First-principles data

substitutional Hf on an In site with added H near the amorphous HfO2/amorphous In3GaZn2O8 interface, d_int = 3.1 Å (in a-In3GaZn2O8, from interface #1) by DFT (r2SCAN) (remark: one site in one model; shallow levels aren't counted) => q for E_VBM ≤ E_F ≤ E_CBM in a-In3GaZn2O8 2 e